Computed values

Task: estimate the DFT (r2SCAN) result for Mg3Ni20P6 [Fm-3m].
Answer: directionally averaged linear thermal expansion coefficient αL at 1000 K 12.9 ×10⁻⁶ K⁻¹ and directionally averaged linear thermal expansion coefficient αL at 1300 K 13.1 ×10⁻⁶ K⁻¹

Task: estimate the DFT (r2SCAN) result for Gd3O7Ru [Cmc21, No. 36].
Answer: directionally averaged linear thermal expansion coefficient αL at 200 K 1.6 ×10⁻⁶ K⁻¹, directionally averaged linear thermal expansion coefficient αL at 300 K 2.8 ×10⁻⁶ K⁻¹, directionally averaged linear thermal expansion coefficient αL at 400 K 3.4 ×10⁻⁶ K⁻¹, directionally averaged linear thermal expansion coefficient αL at 500 K 3.7 ×10⁻⁶ K⁻¹, directionally averaged linear thermal expansion coefficient αL at 700 K 4.0 ×10⁻⁶ K⁻¹ and directionally averaged linear thermal expansion coefficient αL at 1000 K 4.2 ×10⁻⁶ K⁻¹

In experiments on Mo2C (β, P63/mmc), the linear thermal expansion coefficient is 7.8 10⁻⁶/K (mean coefficient).
Q: What does DFT (r2SCAN) give for Mo2C [P-31m]?
A: The directionally averaged linear thermal expansion coefficient αL at 100 K is 2.9 ×10⁻⁶ K⁻¹, the directionally averaged linear thermal expansion coefficient αL at 200 K is 4.7 ×10⁻⁶ K⁻¹, the directionally averaged linear thermal expansion coefficient αL at 300 K is 5.6 ×10⁻⁶ K⁻¹, the directionally averaged linear thermal expansion coefficient αL at 400 K is 6.1 ×10⁻⁶ K⁻¹, the directionally averaged linear thermal expansion coefficient αL at 500 K is 6.4 ×10⁻⁶ K⁻¹ and the directionally averaged linear thermal expansion coefficient αL at 700 K is 6.7 ×10⁻⁶ K⁻¹.

Task: estimate the DFT (r2SCAN) result for CMn3 [Pnma, No. 62].
Answer: directionally averaged linear thermal expansion coefficient αL at 1000 K 12.7 ×10⁻⁶ K⁻¹